Simulation summary

With r²SCAN, we obtain for Y$_{3}$Mg$_{3}$RhZn$_{2}$ (P-62m) an E$_{f}$ of -0.4 eV per atom. Calculations on C30H22N2O2S4 (P-1) with r2SCAN+rVV10 shifted to the HSE06 gap yield a computed absorption edge offset above E$_{g}$ of 0.02 eV, an E$_{onset}$ (direct absorption, α = 10/μm) of 2.21 eV, an α$_{direct}$ at λ = 589 nm of 0.48 per μm and a maximum theoretical PV efficiency for a 0.5-micrometer-thick absorber (direct absorption only) of 17.9 %. With r²SCAN, we obtain for LaY$_{5}$Au$_{4}$ (P4/mmm) an E$_{f}$ of -0.7 eV per atom. With r²SCAN, we obtain for LaCuGe (P-6m2) a computed energy band gap of 0.0 eV. With r²SCAN, we obtain for ScMg$_{2}$Rh$_{5}$P$_{2}$ (P4/mbm) an interband ε$_{2}$ at 0.5 eV of 54, an interband ε$_{2}$ at 0.75 eV of 43, an interband ε$_{2}$ at 1 eV of 32, an interband ε$_{2}$ at 1.25 eV of 23, an interband ε$_{2}$ at 1.5 eV of 20 and an interband ε$_{2}$ at 2 eV of 13. With r²SCAN, we obtain for ZrPdZn$_{11}$ (C2/m) an interband ε$_{2}$ at 0.5 eV of 74, an interband ε$_{2}$ at 0.75 eV of 65, an interband ε$_{2}$ at 1 eV of 43, an interband ε$_{2}$ at 1.25 eV of 31, an interband ε$_{2}$ at 1.5 eV of 23 and an interband ε$_{2}$ at 2 eV of 20. With r²SCAN, we obtain for Ba$_{6}$RhPtAu$_{2}$ (R3) an elastic stiffness C11 of 35.6 GPa, an elastic stiffness C12 of 19.9 GPa, an elastic stiffness C13 of 19.7 GPa, an elastic stiffness C33 of 36.3 GPa, an elastic stiffness C44 of 11.7 GPa and an elastic stiffness C14 of -0.6 GPa. Calculations on Mn$_{2}$Ti$_{2}$O$_{7}$ (C2/m) with r2SCAN+U yield a m$_{e}$* at 3° from a of 1.1 m₀, an electron effective mass along [010] of 1.8 m₀ and an electron effective mass along a direction 3° from the reciprocal axis c* of 6.0 m₀. With r2SCAN+rVV10, we obtain for AgSe$_{6}$Br$_{2}$ (P-1) a DOS at E$_{F}$ of 0.14 per eV per atom. Calculations on Cu$_{4}$InSn (F-43m) with r²SCAN yield an elastic stiffness C11 of 149 GPa, an elastic stiffness C12 of 94.7 GPa and an elastic stiffness C44 of 54.6 GPa. With r2SCAN+rVV10, we obtain for Tl$_{2}$AgNp$_{2}$Se$_{6}$ (P-1) a 6s-projected electron count per Tl site in the occupied bands of 1.9, a thallium 6s band centre (filled states only, Fermi level at zero) of -4.32 eV, a 6p-projected electron count per Tl site in the occupied bands of 1.0, a 4d-projected electron count per Ag site in the occupied bands of 9.7, a silver 4d band centre (filled states only, Fermi level at zero) of -3.75 eV and a 6d-projected electron count per Np site in the occupied bands of 2.3. With r²SCAN, we obtain for niobium(II) sulfide (P-6m2) an interband ε$_{2}$ at 3 eV of 21 and an interband ε$_{2}$ at 5 eV of 5.7. With r²SCAN, we obtain for RhHf$_{2}$N$_{2}$ (I4/mmm) a real part of the dielectric function at 633 nm of 4.8 and an imaginary relative permittivity (2nk) at 633 nm of 4.3. With r²SCAN, we obtain for KCrTeO$_{6}$ (P312) an unsigned quadrupole coupling constant (QCC) of O of 4.90 MHz and a highest-frequency O NQR line of 1.39 MHz. Calculations on LiSr$_{4}$Ag$_{3}$ (Pmm2) with r²SCAN yield a VLT (10 nm film) of 53 %, a hyperbolic window width of 0.00 eV and an interband ε$_{2}$ averaged over 800–2500 nm of 31. With r2SCAN+rVV10, we obtain for Cs$_{2}$Ce$_{2}$Se$_{3}$S (P3m1) a magnetization M of 0.0 μ_B/atom.